When Cu diffusion by exchange with a vacancy in RhSi (Pnma) (Si-site species + V_Si pair, cell setting with b < a < c) is calculated with PBEsol on r²SCAN geometries (remark: the same calculation in r2SCAN missed its lab check), the activation energy of diffusion at a fixed vacancy concentration is 0.39 eV.
When Sb diffusion by exchange with a vacancy in CoSi2 (Fm-3m) (substituting for Si, as a complex with a vacant Si site) is calculated with r2SCAN meta-GGA (remark: this method missed its lab check; an upper bound), the activation energy of diffusion at a fixed vacancy concentration is 1.48 eV.
We ran RPBE on r²SCAN geometries on Zr migration by the vacancy mechanism in NbC (Fm-3m) (on Nb's site, paired with a vacancy of Nb) (remark: the same calculation in r2SCAN missed its lab check; the ideal crystal is unstable in this method) and found that its activation energy of diffusion at a fixed vacancy concentration is 4.85 eV.
When Mn migration by the vacancy mechanism in MoP (P-6m2) (on P's site, paired with a vacancy of P) is calculated with optB86b-vdW on r²SCAN geometries (remark: the same calculation in r2SCAN missed its lab check; an upper bound), the activation energy of diffusion at a fixed vacancy concentration is 1.79 eV.